Calculated properties

Task: estimate the r²SCAN+rVV10 result for Mg2Be17 (No. 166).
Answer: magnetic moment per atom 0.00 Bohr magnetons per atom

Q: What does r²SCAN+rVV10, for its lowest face give for chalcopyrite CdGeAs2 (No. 122)?
A: The γ_s is 0.70 J/m² and the surface IP is 5.25 eV.

Task: estimate the DFT (r2SCAN) result for Fe3Al8 (No. 15).
Answer: atomic volume 13.6 Å³/atom

Q: What does DFT (r2SCAN) give for CuAl2-type Ta2Ni (No. 140)?
A: The G is 98 GPa and the Young's modulus is 258 GPa.

Task: estimate the RPBE result for a Mg6GaGe2(11-21) slab (No. 189).
Answer: DFT-RPBE adsorption energy E_ads of H -0.26 eV

Q: What does DFT (r2SCAN) give for MoRh16Pt7 (No. 8)?
A: The G is 139 GPa and the Young's modulus is 358 GPa.

As measured, ThAl3 (P63/mmc) has a density of 6.141 g/cm³ (X-ray density).
Task: estimate the DFT (r2SCAN) result for ThAl3 (No. 194).
Answer: density 6.12 g cm⁻³, formation energy with respect to competing phases -36 meV/atom, atomisation energy per atom 4.61 eV/atom and electronic density of states at the Fermi level N(E_F) 0.55 per eV per atom

Q: What does r²SCAN+rVV10 give for a PdRu2Nb4Te12(20-1) slab (No. 12)?
A: The work function φ is 5.07 eV.

Q: What does DFT (r2SCAN) give for Cu2BeSiSe4 (No. 121)?
A: The density is 5.06 g cm⁻³, the formation energy with respect to competing phases is 37 meV/atom and the atomisation energy per atom is 3.77 eV/atom.

Q: What does DFT (r2SCAN) give for UFe3B2 (No. 191)?
A: The largest site-resolved magnetic moment is 1.97 μ_B, the μ_0M is 0.22 T and the absolute spin polarisation at the Fermi level is 59 %.

Q: What does r²SCAN+rVV10 give for a spinel CdSc2Se4(100) slab?
A: The surface energy per unit area is 0.70 J/m².

Q: What does DFT (r2SCAN) give for Fe2Pd (No. 227)?
A: The K_0 is 173 GPa.